Computed values

1. NbWRu6Si4 (No. 139), -0.5% uniaxial strain along [001]: r2SCAN lowest ω_opt(Γ) (< 0 if imaginary) 51.92 cm⁻¹